Computed values

cadmium indium aluminum nitride CdIn₅Al₆N₁₂ (Amm2), small pair separation; MACE-MPA-0 (machine-learned potential); pair interaction energy (negative = attractive) 0.351 eV
ordered In₀.₈Al₀.₂Sb (I4̄), neutral V_Al defect, 40-atom host supercell, chemical potentials taken from the elemental phases; MACE-MPA-0 (machine-learned potential); ΔEf 1.2 eV
magnesium manganese chloride Mg₂MnCl₆, S_Cl defect (next to 1 Mg and 2 Mn) in a sheet, 1 in every 18 substituted; HSE06; electron affinity χ 6.2 eV
Ca-Zn compound Ca₂Zn₃ (Immm), (100) face, slab thickness = 6.6 Å; HSE06; DOS within ~0.2 eV of EF 0.507 states/eV per atom
NbCo4Al (F-43m), Cd substituting for Al, 1 in 4; optB86b-vdW; DOS within ~0.4 eV of EF 1.366 states/eV per atom; net μ_spin per cell 0.012 μ_B; largest single-site spin moment (m_max) 0.001 μ_B
Hf-Zr-Ni-Ga compound HfZr₂Ni₃Ga₃ (Amm2); r²SCAN; V/N 15 Å3/atom
In2Ga6AsSe7 (P1), close pair; PET-OMat-S+D3(BJ) (machine-learned potential); pair interaction energy (negative = attractive) -0.135 eV
HfZrGe2O8 (Pm), neutral Zr-on-Hf antisite, 48-atom cell, from the pure elements; r²SCAN (remark: doubtful: the cell isn't fully relaxed); ΔEf 0.3 eV
Ba-Ga compound Ba₅Ga (P4/mmm); PBEsol; frequency of the lowest Γ-point optical mode (negative values denote imaginary frequencies) 23.54 cm-1
Ga2 Mg2 S2 Se3 (P3̄m1), ultrathin sheet, 1-layer slab; rVV10; cleavage energy Ecl 0.3 J/m2
At2 Cl2 Cs2 Pb1 (I4/mmm), neutral Hᵢ defect, cell size N_atoms = 35; DD-RSH-CAM (remark: doubtful: differences from other cells or methods may come from unequal k-meshes, smearings or other settings); largest single-site spin moment (m_max) 0.353 μ_B
Ti-Pd compound TiPd₂ (I4/mmm), As_Pd defect, 1 in every 18 substituted; HSE06; DOS within ~0.4 eV of EF 0.339 states/eV per atom
strontium tin telluride SrSn₂Te₃ (Immm); HSE06; theoretical minimum direct band gap 1.098 eV
Sc3Rh2In3 (P-62m), (10-10) surface, 19.2 Å film; rMS-RPBEl (remark: doubtful); DOS within ~0.2 eV of EF 0.587 states/eV per atom
B1 Ga3 N1 P3 (Amm2), neutral Ga_B defect, 48-atom host supercell, chemical potentials taken from the elemental phases; HSE06 (remark: doubtful: it includes the strain energy of another functional's geometry); ΔEf 0.0 eV
Co-Al compound CoAl₅ (I4/mcm), neutral V_Co defect, supercell of 24 atoms, under aluminum-rich conditions; r²SCAN; ΔEf 1.4 eV
gallium tin antimonide GaSn₂Sb (I4̄2d), (110) face, slab thickness = 9.0 Å; MS-B86bl (remark: doubtful: it includes the strain energy of another functional's geometry); γ_surf 0.5 J/m2
K-Na-Zn-Sn compound K₃NaZn₂Sn₂ (Pm), neutral V_K defect (site 2 of 3), cell size N_atoms = 32; PBEsol (remark: doubtful: the moment doesn't fit the electron count, so bands are partly filled on this k-mesh); net μ_spin per cell 0.733 μ_B; largest single-site spin moment (m_max) 0.051 μ_B
C14 YbOs₂, Sr_Yb defect, 1 in every 12 substituted; PBEsol; substitution energy 1.8 eV
Ti-Ru-Ir-Sn compound TiRuIrSn (I4̄m2), Bi_Sn defect, 1 in every 8 substituted; HISS; DOS within ~0.4 eV of EF 0.233 states/eV per atom
iron palladium antimonide Fe₂Pd₈Sb (C2/m), (100) face, slab thickness = 6.7 Å; PBEsol; DOS within ~0.2 eV of EF 0.720 states/eV per atom; largest single-site spin moment (m_max) 3.372 μ_B
vanadium selenide V₃Se₄ (P6₃/m), (0001) face, slab thickness = 5.0 Å; r²SCAN; DOS within ~0.2 eV of EF 0.584 states/eV per atom
zirconium titanium silicide Zr₂Ti₃Si₄ (P2₁/c), (010) face, slab thickness = 6.8 Å; TM; DOS within ~0.2 eV of EF 0.911 states/eV per atom
Ge2 La6 S1 Te3 (P1̄), neutral V_La defect (next to 3 Ge and 3 Te), 36-atom host supercell, chemical potentials taken from the elemental phases; WC (remark: doubtful: it includes the strain energy of another functional's geometry); ΔEf 4.4 eV